Calculated properties

optB86b-vdW gives a bilayer of α-In2Se3-type Ga2Te3 (fourfold side down) in AbBcA CbBaC stacking (sites lettered from the bottom, anions in capitals) (remark: not checked against measurements; rough, as the gap is nearly or fully closed; a layer's own planes slip at some shifts, so it may keep its form only by symmetry; sensitive to the choice of valence shells) a ΔE vs. AbBcA BaAcB stacking of -5.53 meV per unit cell and a spacing of the atomic planes bounding the van der Waals gap of 3.226 angstrom. r2SCAN meta-GGA predicts that an O atom (bonded to 2 In and 2 Zn; 3.30 Å from the defect) at an O vacancy holding one H (charge +1; as H on metal; the missing O was bonded to 1 In, 1 Ga and 2 Zn; nearest metals Ga at 1.8 Å, Zn at 2.2 Å, In at 2.5 Å, Zn at 2.9 Å and Ga at 3.2 Å) in a-InGaZnO (In:Ga:Zn = 1:1:2) (remark: not checked against measurements; a learned potential made the glass; without the cell's charged background, about 0.2 eV higher per unit of positive charge; with the core hole its sign may differ) has an initial-state contribution to the O 1s binding energy shift from the average over O atoms in the defect-free film of 0.06 eV and an initial-state oxygen 1s core-electron binding energy minus that of the same atom without the defect of -0.01 eV. HSE06 hybrid DFT gives an As vacancy near the Al₂O₃/cation-terminated In₀.₅Ga₀.₅As(001) interface (4.9 Å into the In0.5Ga0.5As from interface 1, the upper cation-terminated (001) face of In0.5Ga0.5As against Al2O3, at a site bonded to 2 Ga + 2 In, Fermi level at the VBM of In0.5Ga0.5As, against grey As) (remark: one site in one model; includes a wider rearrangement of the stack; not converged with the cell's size; not checked against measurements) an E_f (q = 0) of 2.98 eV. ωB97X-D3(BJ) predicts that the gas-phase protolysis Ti(NH2)2CpCl + NH3 → Ti(NH2)3Cp + HCl has a ΔS of reaction at 1 bar and 298 K of -2.1 J/(mol K) and a zero-point energy correction to the reaction enthalpy of -9.2 kJ/mol. ωB97M-V//ωB97X-D3(BJ) gives the gas-phase ion-pair formation e⁻ + MoCl₅·C4H8O → MoCl₅⁻ + C4H8O⁺ + e⁻ (thf: tetrahydrofuran) (remark: not checked against measurements) a thermochemical threshold E_th(0 K) of 5.72 eV. r2SCAN meta-GGA predicts that Hᵢ-Mg_Si in β-trisilicon tetranitride (net spin 1 μB at charge -2 and 0 μB at charge -3) (remark: one charge is never the lowest (negative U); it has rearranged away from the named sites; the pair isn't bound at some charges; one vibration describes it poorly; such values missed their lab check) has a Huang–Rhys factor for lattice relaxation after the charge-state change -3 → -2, evaluated in charge state -2 of 34, an effective phonon energy ħΩ in charge state -2, along the -2/-3 configuration coordinate of 50 meV, a Huang–Rhys factor for lattice relaxation after the charge-state change -2 → -3, evaluated in charge state -3 of 19 and an effective phonon energy ħΩ in charge state -3, along the -2/-3 configuration coordinate of 96 meV. LAK on r2SCAN geometries predicts that an O atom (bonded to 1 In and 3 Zn; 3.49 Å from the defect) at interstitial H (charge +1; as a hydroxyl; nearest metals In at 2.5 Å, Zn at 2.6 Å, In at 2.6 Å, Zn at 2.7 Å and Zn at 2.8 Å) in a-InGaZnO (In:Ga:Zn = 2:1:3) (remark: such values missed their lab check; a learned potential made the glass) has a C_Q(¹⁷O) of 2.11 MHz. r2SCAN meta-GGA predicts that an O atom (bonded to 2 Ga and 1 Zn; 2.78 Å from the defect) at an O vacancy holding one H (charge +1; as H on metal; the missing O was bonded to 2 Ga and 1 Zn; nearest metals Ga at 1.7 Å, Zn at 2.0 Å, Ga at 2.5 Å, Zn at 2.9 Å and Ga at 3.1 Å) in amorphous Ga-Zn mixed oxide with a molar Ga-to-Zn ratio of 2:1 (remark: not checked against measurements; a learned potential made the glass; includes a lasting rearrangement of the glass; without the cell's charged background, about 0.2 eV higher per unit of positive charge; with the core hole its sign may differ) has an initial-state contribution to the O 1s binding energy shift from the average over O atoms in the defect-free film of -0.10 eV and an initial-state oxygen 1s core-electron binding energy minus that of the same atom without the defect of 0.00 eV. r2SCAN meta-GGA predicts that the Bᵢ defect in columbium carbide (NbC) in Fm3̄m, cubic (most stable site, B next to 3 C and 1 Nb, B taken from α-rhombohedral B) (remark: not checked against measurements; the defect's cell may have distorted, which slightly raises its energy) has an E_sol (no ZPE) of 3.26 eV. HSE06 hybrid DFT gives an interfacial Ge dangling bond (Si₂Ge back-bonds) at SiO₂ on unstrained Si₀.₅Ge₀.₅(001) (0.5 Å into the Si0.5Ge0.5 from interface 2, total charge +1, reaction: Ge-H + H on an anion → bare Ge + H2) (remark: one path at one site in one model; this method missed its lab check) a forward energy barrier of 0.64 eV, a barrier height for the reverse reaction of 0.32 eV and a ΔE = E_final − E_initial of 0.33 eV. r2SCAN meta-GGA gives an O atom (bonded to 1 In and 3 Zn; 3.00 Å from the defect) at an O vacancy holding one H (charge -1; as H on metal; the missing O was bonded to 1 In and 3 Zn; nearest metals In at 1.5 Å, Zn at 1.8 Å, Zn at 1.9 Å, Zn at 2.2 Å and In at 3.3 Å) in amorphous In-Zn mixed oxide with a molar In-to-Zn ratio of 1:3 (remark: such values missed their lab check; a learned potential made the glass; it may ionize in a larger cell; metals trap two of the electrons, and in HSE06 such forms are almost never as stable as charge +1) a C_Q(¹⁷O) of -2.64 MHz and an EFG asymmetry parameter η of 0.47. LAK on r2SCAN geometries gives an O atom (bonded to 4 In; 3.77 Å from the defect) (the higher in coupling of 2 such) at an O vacancy with one H 3.3 Å away (charge -1; as H on metal; the missing O was bonded to 2 Ga and 1 Zn; the metals nearest to the vacant site are Ga at 1.6 Å, In at 2.0 Å, Ga at 2.2 Å, Zn at 3.3 Å and In at 3.7 Å) in amorphous In-Ga-Zn oxide (In:Ga:Zn = 10:1:1) (remark: such values missed their lab check; a learned potential made the glass; it may ionize in a larger cell; metals trap two of the electrons, and in HSE06 such forms are almost never as stable as charge +1; includes a lasting rearrangement of the glass) a C_Q(¹⁷O) of 2.07 MHz. harmonic transition-state theory on optB88-vdW//rev-vdW-DF2 gives the reaction Al(C2H5)3* → Al(C2H5)2* + C2H5* on Al-terminated γ-TiAl(110) precovered with 6.6 I per nm² (1.37 nm² cell) (remark: the same calculation in rev-vdW-DF2 missed its lab check on clean surfaces' barriers; the surface itself rearranges; may include a further rebuilding of the surface; only an estimate, as no saddle converged; may be too fast, as any rise to the separated fragments isn't counted) a lg(k_fwd/s⁻¹) at 200 °C of -5.5, a lg(k_fwd/s⁻¹) at 300 °C of -2.7, a lg(k_fwd/s⁻¹) at 400 °C of -0.7 and a log10 of the unblocked reaction probability per gas-surface encounter at 300 °C (no blocking by the layer) of -12.7. HSE06 + one-dimensional multiphonon theory predicts that interstitial C in monoclinic ZrO2 in P21/c (net spin 1 μB at charge +1 and 0 μB at charge 0) (remark: one charge is never the lowest (negative U); the host also self-traps holes; from an extrapolated curve; such values missed their lab check badly, and real capture can be far faster) has a direct multiphonon-emission cross section for valence-band hole capture at 300 K, q = 0 of 6.8e-24 cm², a direct multiphonon-emission cross section for valence-band hole capture at 150 K, q = 0 of 1.9e-24 cm², a direct multiphonon-emission cross section for valence-band hole capture at 450 K, q = 0 of 5.5e-23 cm², a nonradiative hole capture coefficient at 300 K, direct multiphonon emission, for a centre initially in charge state 0 of 4.3e-17 cm³/s and a local Arrhenius activation energy of the cross-section for capturing a hole at charge 0, near 300 K of 0.10 eV. r2SCAN on HSE06 geometries gives Vac_Al-N_O in theta-aluminum(III) oxide (charge -1, spin 1/2, on the Al site with 4 O at a mean 1.77 Å and the O site with 3 Al at a mean 1.79 Å, about C1 symmetry, nucleus: Al with 5 O at 1.79 to 2.06 Å, part of the defect, 4.82 Å from the atom with the most spin) (remark: this charge is never the stable one; the isotropic part lacks core polarization) a ²⁷Al isotropic hyperfine coupling constant of 0.04 MHz and a ²⁷Al dipolar hyperfine coupling b (A_∥ = a_iso + 2b) of 0.15 MHz. PBE0-D3(BJ)/SMD//B3LYP-D4 with 12 explicit outer waters gives the aqueous equilibrium [Hf(C2H5NO2)(OH)2(H2O)3]²⁺ + C2H5NO2 ⇌ [Hf(C2H4NO2)(C2H5NO2)(OH)(H2O)3]²⁺ + H2O (ligand, in any protonation state: glycinate) (remark: not checked against measurements, and ωB97M-V/SMD's mean absolute error on binding constants is 2.5 log units) a logarithmic equilibrium constant log K at 25 °C of 0.5. rev-vdW-DF2 gives the reaction Ru(C6H6)(chd)* → Ru(C6H6)* + chd* on Ru(10-11) (chd: 1,3-cyclohexadiene) (remark: this method missed its lab check; the path may rise further; only an estimate, as no saddle converged) an activation barrier relative to the adsorbed reactant of 1.25 eV and an energy of the activated complex relative to the reactant in the gas phase of -0.71 eV. rev-vdW-DF2 predicts that a single Nb_Si defect 1.9 Å beneath the Si-terminated TaSi₂(101̄2) surface (remark: this method missed its lab check on pure metals) has a Nb-for-Si substitution energy vs. solid niobium and silicon of 1.72 eV and an energy of the impurity at this site relative to the same kind of site 4.2 Å deep (negative means more stable here) of -0.13 eV. PBEsol ΔSCF on r2SCAN+rVV10 geometries gives a surface Ga atom (bonded to 5 O and F; 2.9 Å below the adsorbate-free surface's top heavy atom) beside reacted SiMe3Cl (split into C3H9Si (on F) and Cl (on Ga)) on fluorinated β-Ga₂O₃(010) with 2.9 terminal F/nm² and 8.7 bridging F/nm² (coverage 0.73 per nm²) (remark: its lab check passed, but had no case like this; the surface is metastable, as it has a lower form; its calibration, in a metal, may not carry over; other products may be lower) a Ga 2p3/2 binding energy (referenced to the vacuum level of the adsorbate-free surface, calibrated to one measured line) of 1124.34 eV. HSE06 hybrid DFT predicts that the N_O defect near the interface of SiO₂ with the polar faces of GaN (6.0 Å into the amorphous SiO2 from interface 2, the N face, (000-1), of GaN against SiO2, at a site bonded to 2 Si) (remark: one site in one model; a metastable level; this method missed its lab check) has an E_t − E_v (+1/0), GaN of 0.44 eV, an energy from the +1/0 defect transition level up to the GaN CBM of 2.77 eV, a defect level (+1/0) above E_V of a-SiO₂ of 1.47 eV and a trap depth below the conduction band of amorphous SiO₂, +1/0 transition of 6.01 eV. HISS gives the Zr_Sc defect in bixbyite scandium sesquioxide (on the Sc site with 6 O neighbours at a mean 2.12 Å, net spin 0 μB at charge +1 and 1 μB at charge 0) (remark: one charge is never the lowest (negative U); such values missed their lab check) a vertical optical transition energy for electron ionization at q = 0 of 2.15 eV and a photon energy of vertical emission on hole capture at charge 0, if radiative of 4.51 eV. optB88-vdW//rev-vdW-DF2 predicts that CH₂OH(ads) → HCHO(ads) + H(ads) on Al-terminated Ni₂Al₃(101̄1) (remark: not checked against measurements) has a reaction energy at infinite separation of the adsorbed species of -0.97 eV. TASK on r2SCAN geometries predicts that tungsten-doped Zn₂SnO₄ (P₄₁₂₂) (W on 3.12% of Zn sites, 7.7 × 10²⁰ W atoms per cm³) (periodic array of neutral dopants, site beside 6 O, at the undoped r2SCAN lattice, site symmetry 2, no spin-orbit coupling) (remark: not checked against measurements) has a valence-band shift ΔE_v relative to the undoped crystal, aligned at the host cores of -0.027 eV, a VBM spectral weight of 89 %, a W contribution to the valence band maximum of 0.1 %, a spin splitting at the top of the valence band (E_minority − E_majority) of 0.005 eV, a CBM shift upon doping, with host-core alignment of -0.040 eV and a conduction-band-edge spectral weight after doping of 95 %. HSE06 hybrid DFT predicts that the Ta_Hf defect in ordered Hf₀.₅Zr₀.₅O₂ in Pc, monoclinic (polar orthorhombic phase, Hf and Zr in alternate (001) planes, charge 0, spin 1/2, about C1 symmetry, nucleus: Hf with 7 O at 2.03 to 2.27 Å, 3.77 Å from the atom with the most spin) (remark: hardly checked against measurements for such a metal; the isotropic part lacks core polarization) has an A_iso(¹⁷⁷Hf) of 2.13 MHz and a ¹⁷⁷Hf anisotropic hyperfine parameter b (A∥ = a + 2b) of 0.34 MHz. PBEsol ΔSCF on r2SCAN geometries predicts that an O atom (bonded to 1 Si at 1.57 Å and 1 Mg at 1.84 Å with an angle of 123°; bonded to the added Mg; 4.6 Å into the amorphous SiO2 from the electrode's outer plane) at Mg on Si's site (3.2 Å into the amorphous SiO2 from the electrode's outer plane) in a stack of amorphous SiO₂ sandwiched between Mo(110) electrodes with 1.8 additional O atoms/nm² (remark: atoms' shifts narrowly missed their lab check; one small model of the interface; the stack has a lower, rebuilt form; includes a wider rearrangement of the stack; the oxide's binding energies are probably too high) has an O 1s XPS peak position in binding energy (E_F = 0, calibrated to one measured peak) of 530.70 eV. r2SCAN ΔSCF on r2SCAN+rVV10 geometries gives a surface Si atom (bonded to O and 2 Ge, and to O of the adsorbate; 1.2 Å below the adsorbate-free surface's top heavy atom) beside adsorbed atomic O on Si0.5Ge0.5(100), with OH on each dimer's Si and H on its Ge, on alternate sides of the row (coverage 0.82 per nm²) (remark: one random arrangement of the alloy; a bond of the surface opens) a Si 2p3/2 binding energy (referenced to the vacuum level of the adsorbate-free surface, calibrated to one measured line) of 105.29 eV, a Si 2p3/2 core-level shift with respect to the substrate line of 1.65 eV, an initial-state term of ΔE_B(Si 2p3/2) relative to the substrate line of 0.87 eV and a final-state component of the Si 2p3/2 CLS (referenced to the substrate line) of 0.78 eV. r2SCAN meta-GGA predicts that an In atom (bonded to 6 O; 3.61 Å from the defect) at an O vacancy holding two H (charge +2; as one H on metal and a hydroxyl; the missing O was bonded to 2 In and 1 Zn; nearest metals Zn at 1.9 Å, In at 2.3 Å, In at 2.5 Å, Zn at 2.7 Å and In at 3.4 Å) in amorphous In-Zn oxide (In:Zn = 5:1) (remark: not checked against measurements; a learned potential made the glass; without the cell's charged background, about 0.2 eV higher per unit of positive charge; with the core hole its sign may differ) has an initial-state contribution to the In 1s binding energy shift from the average over In atoms in the defect-free film of 0.49 eV and an initial-state indium 1s core-electron binding energy minus that of the same atom without the defect of -0.01 eV. DD-PBE0 on HSE06 geometries gives Mg_Si-Ga_Si in 4H-carborundum (4H polytype, charge -1, spin 1, on the hexagonal site of Si and the quasi-cubic site of Si, about C1 symmetry, nucleus: Si with 4 C at 1.85 to 1.89 Å, 3.76 Å from the atom with the most spin) (remark: the ground state is unsure; the isotropic part lacks core polarization) a Fermi-contact hyperfine coupling a for silicon-29 of 12.9 MHz and an axial component b of the ²⁹Si hyperfine tensor (A∥ = a + 2b) of 0.27 MHz. r2SCAN meta-GGA predicts that O interstitial in amorphous In-Zn-O (In:Zn = 1:2) (at a site where it rests at charge 0 as a peroxide ion, with O bonded to Zn at 1.97 Å, Zn at 2.08 Å, and O bonded to In at 2.13 Å, In at 2.23 Å, Zn at 2.42 Å) (remark: a learned potential made the glass; not checked against measurements, and a related check on crystals missed; a single hole may be bound too weakly; one site in one model; includes a lasting rearrangement of the glass) has a defect correlation energy U_eff of -0.34 eV. r2SCAN ΔSCF on HSE06 geometries predicts that an Al atom (bonded to 5 O at 1.77 to 2.09 Å; 4.6 Å from the defect's centre; 1.8 Å into the amorphous Al2O3 from the interface) at interstitial H (charge +1; 0.1 Å into the amorphous Al2O3 from the interface) in a stack of a-Al₂O₃-coated a-SiO₂ (remark: atoms' shifts narrowly missed their lab check; one small model of the interface; includes a wider rearrangement of the stack; the frozen core made Al's shifts 12% off in test molecules) has an Al 2p core-level shift with respect to the mean binding energy in the interior of a-Al₂O₃ without the defect of 1.20 eV. r2SCAN on r2SCAN+rVV10 geometries predicts that an Al atom (bonded to 2 C and Cl, and to N of the surface) of intact adsorbed AlMe2Cl on AlN(101̄0) slab with each top Al terminated by a single NH₂ and each top N by a single H (coverage 1.08 per nm²) has a ground-state QTAIM charge of Al of 2.33 e, a Bader charge of Al with the core hole (hole charge included) of 2.43 e and a Bader electrons gained by the adsorbate upon core-hole creation (overestimates the charge transfer) of 0.22. r2SCAN+rVV10 gives the reaction AlMe3 → AlMe2* + Me* (dissociative adsorption) on pristine Pt(111) surface (1.07 nm² cell) (remark: not checked against measurements; its electronic state is in doubt; other bonds change too) an energy change on going from the separated reactants to the product of -3.80 eV.